DFT results

surface-fluorinated monoclinic HfO₂(001) bearing 7.6 bridging fluorine atoms per square nanometer, Mo atom (bonded to 2 O and 2 Cl, and to O of the surface) of intact adsorbed MoO2Cl2, coverage 0.95 per nm²; HSE06 ΔSCF on r2SCAN+rVV10 geometries (remark: its lab check passed, but had no case like this; one of several forms of this termination; the surface is metastable, as it has a lower form; partly dissociated, with a bond stretched by over 18%; its calibration, in a metal, may not carry over; less sure, as electrons probably drifted into a level that the hole pulls down; functionals disagree widely; less sure for a transition metal in a compound); core-level Mo 3d5/2 binding energy (from the vacuum level of the adsorbate-free surface, calibrated to one measured line) 239.49 eV
clean W(110), Mo atom (in F5Mo; bonded to 5 F, and to 2 W of the surface) of the adsorbed product of the step MoF6 → MoF5* + F*, coverage 0.88 per nm²; RPBE ΔSCF on r2SCAN+rVV10 geometries (remark: its lab check passed, but had no case like this; its calibration, in a metal, may not carry over; the product may have lower forms; about the mean of a spin-split line; less sure for a transition metal in a compound); core-level Mo 3d5/2 binding energy (from the Fermi level, calibrated to one measured line) 228.75 eV
bare Mo(110), surface Mo atom (bonded to 10 Mo, and to Ti of the adsorbate; level with the adsorbate-free surface's top heavy atom; one of 2 alike) beside the adsorbed product of the step TiCl2* → TiCl* + Cl* (earlier: TiCl4 dissociates at its bond to Cl, then the fragment gives Cl to the face), coverage 0.89 per nm²; RPBE ΔSCF on r2SCAN+rVV10 geometries (remark: its lab check passed, but had no case like this; the product may have lower forms); core-level Mo 3d5/2 binding energy (from the Fermi level, calibrated to one measured line) 227.50 eV; core-level Mo 3d5/2 binding-energy shift (relative to the substrate's own line) -0.39 eV
hydroxylated bixbyite In₂O₃(111) substrate with 3.4 × 10¹⁴ bridging OH groups/cm², Mo atom (in ClMoO2; bonded to 2 O and Cl, and to O of the surface) of the adsorbed product of the step O-H* + MoO2Cl2 → O-MoO2Cl* + HCl, coverage 0.56 per nm²; PBEsol ΔSCF on r2SCAN+rVV10 geometries (remark: its lab check passed, but had no case like this; its calibration, in a metal, may not carry over; the product may have lower forms; less sure, as electrons probably drifted into a level that the hole pulls down; functionals disagree widely; less sure for a transition metal in a compound); core-level Mo 3d5/2 binding energy (from the vacuum level of the adsorbate-free surface, calibrated to one measured line) 236.44 eV
4H-SiC(0001) with each outermost Si capped by one OH, Mo atom (in ClMoO2; bonded to 2 O and Cl, and to 3 O of the surface) of the adsorbed product of the step O-H* + MoO2Cl2 → O-MoO2Cl* + HCl, coverage 1.02 per nm²; HSE06 ΔSCF on r2SCAN+rVV10 geometries (remark: its lab check passed, but had no case like this; an idealized termination; its calibration, in a metal, may not carry over; the product may have lower forms; less sure, as electrons probably drifted into a level that the hole pulls down; functionals disagree widely; less sure for a transition metal in a compound); core-level Mo 3d5/2 binding energy (from the vacuum level of the adsorbate-free surface, calibrated to one measured line) 237.80 eV
bare GaN(10-10), Mo atom (in ClMoO2; bonded to 2 O and Cl, and to 2 N and Ga of the surface) of the adsorbed product of the step MoO2Cl2 → MoO2Cl* + Cl*, coverage 1.01 per nm²; r2SCAN ΔSCF on r2SCAN+rVV10 geometries (remark: its lab check passed, but had no case like this; its calibration, in a metal, may not carry over; the product may have lower forms; less sure, as electrons probably drifted into a level that the hole pulls down; functionals disagree widely; less sure for a transition metal in a compound); core-level Mo 3d5/2 binding energy (from the vacuum level of the adsorbate-free surface, calibrated to one measured line) 236.68 eV
fluorinated wurtzite ZnO(10-10), with 11.9 F per nm², Mo atom (in ClMoO2; bonded to 2 O and Cl, and to O and F of the surface) of reacted MoO2Cl2 (split into ClMoO2 (on F, O and Zn) and Cl (on Zn)), coverage 0.75 per nm²; HSE06 ΔSCF on r2SCAN+rVV10 geometries (remark: its lab check passed, but had no case like this; the surface is metastable, as it has a lower form; its calibration, in a metal, may not carry over; other products may be lower; less sure, as electrons probably drifted into a level that the hole pulls down; functionals disagree widely; less sure for a transition metal in a compound); core-level Mo 3d5/2 binding energy (from the vacuum level of the adsorbate-free surface, calibrated to one measured line) 240.26 eV
clean NiSi(010) slab (Miller indices referred to the Pnma cell with b shortest), Mo atom (bonded to 6 F) of intact adsorbed MoF6, coverage 0.89 per nm²; PBEsol ΔSCF on r2SCAN+rVV10 geometries (remark: its lab check passed, but had no case like this; the thin slab distorts; the surface is metastable, as it has a lower form; partly dissociated, with a bond stretched by over 18%; its calibration, in a metal, may not carry over; at best metastable, as a reacted form is lower; about the mean of a spin-split line; less sure for a transition metal in a compound); core-level Mo 3d5/2 binding energy (from the Fermi level, calibrated to one measured line) 229.73 eV